Computed values

1. 4H-SiC, vanadium incorporated on the C sublattice, 4H, C(k) site, q = +3, off-center V (vacancy-interstitial-like), no phonon-carrier scattering, orientational average: HSE06 (partly with r2SCAN force constants) + T-matrix and Boltzmann transport (remark: the same calculation in r2SCAN missed its lab check on dopants that give free carriers; the defect's scattering is probably a little low; from a small supercell, whose images affect the defect strongly) lattice heat conductivity for 1 × 10¹⁷ defects per cubic centimetre at 300 K 468 W/mK, lattice thermal conductivity κ_L (300 K, 1e18 defects/cm³) 440 W/mK, lattice heat conductivity for 1 × 10¹⁹ defects per cubic centimeter at 300 K 320 W/mK, phonon thermal conductivity at 300 K and a defect density of 1 × 10²⁰ cm⁻³ 153 W/mK
2. 2H-AlN, Mn_Al, defect density 1e20 cm-3, +2 charge state, 2 unpaired spins, electron-phonon scattering not included: r2SCAN + T-matrix and Boltzmann transport (remark: this method missed its lab check on dopants that give free carriers; the defect's scattering is probably a little low; leaves out scattering by the defect's spin or reorientation) lattice thermal conductivity perpendicular to the c axis at 300 K 198 W/mK, κ_ph(300 K) along c 182 W/mK
3. diamond (C), Mg_i, charge-neutral: r2SCAN + T-matrix and Boltzmann transport (remark: this method missed its lab check) lattice heat conductivity for 1 × 10¹⁷ defects per cubic centimetre at 300 K 2320 W/mK, lattice thermal conductivity κ_L (300 K, 1e18 defects/cm³) 2110 W/mK, lattice heat conductivity for 1 × 10¹⁹ defects per cubic centimeter at 300 K 1280 W/mK, phonon thermal conductivity at 300 K and a defect density of 1 × 10²⁰ cm⁻³ 472 W/mK
4. zinc indium gallium oxide ZnInGaO4 (R3m), Li_i, orientationally averaged, ordered configuration, 1×10²⁰ cm⁻³ defects in the +1 charge state, without scattering by free carriers: HSE06 (partly with r2SCAN force constants) + T-matrix and Boltzmann transport (remark: the same calculation in r2SCAN missed its lab check on dopants that give free carriers; the defect's scattering is probably a little low; the real, disordered material conducts heat much less well) κ_L (300 K, boundary MFP 20 nm) 5.26 W/mK, κ_L (300 K, boundary MFP 100 nm) 9.11 W/mK, κ_L (300 K, boundary MFP 1000 nm) 15.5 W/mK
5. alpha-Al2O3, P_Al, orientationally averaged, 1×10²⁰ cm⁻³ defects in the -2 charge state, P displaced from the lattice site on relaxation, without phonon–carrier scattering: HSE06 (partly with r2SCAN force constants) + T-matrix and Boltzmann transport (remark: the same calculation in r2SCAN missed its lab check on dopants that give free carriers) lattice thermal conductivity at 300 K with defect scattering from the mass difference only 37.2 W/mK